{"formula": "Pb3SnZr5", "sg": "P6_3/mcm", "xc": "DFT-r2SCAN", "CIELAB lightness": 74, "CIELAB red-green coordinate a*": 4, "CIELAB b*": 0.00, "chroma in the CIE L*a*b* colour space": 4}